Q: What does r²SCAN+rVV10 give for Rb₃Ce₂SnS₆ (space group C2/m, #12)?
A: The states at the Fermi level is 0.93 per eV per atom.

Task: estimate the r²SCAN+rVV10 result for N₂O₃ (space group P2₁2₁2₁, #19).
Answer: mean Bader basin volume (N) 9.7 Å³ and mean Bader basin volume (O) 15.4 Å³

Q: What does r²SCAN+U give for YVW2O8 (space group P2/c)?
A: The energy above hull is 64 meV/atom and the density is 7.40 g/cm³.

Task: estimate the DFT-r2SCAN result for Mg₃Rh₈B₆ (space group Fmmm, #69).
Answer: nearest neighbours (Rh–B) 2.07 Å, nearest neighbours (Mg–B) 2.86 Å and nearest neighbours (Mg–Mg) 2.96 Å

Task: estimate the DFT-r2SCAN result for La₂NiRhSn₄ (space group Amm2, #38).
Answer: permittivity at 633 nm (ε1) 1.3 and permittivity at 633 nm (ε2) 16

Task: estimate the DFT-HSE06 result for C₈H₂₀Br₂CoO₆ (space group P-1, #2).
Answer: calculated band gap 4.6 eV

Q: What does DFT-r2SCAN give for Ni₉ZnAs₂ (space group I4/mmm, #139)?
A: The plasma frequency is 2.63 eV, the rms Fermi velocity is 2.28 ×10⁵ m/s, the resistivity times mean free path is 19.1 ×10⁻¹⁶ Ω m², the lowest plasma frequency is 2.07 eV, the highest plasma frequency is 2.87 eV and the resistivity times mean free path along best axis is 15.6 ×10⁻¹⁶ Ω m².

Task: estimate the r²SCAN+rVV10 result for Ta₂NbTe₂S₄ (space group P3m1, #156).
Answer: log moment slope with log volume 0.70 and hydrostatic bulk modulus 35.0 GPa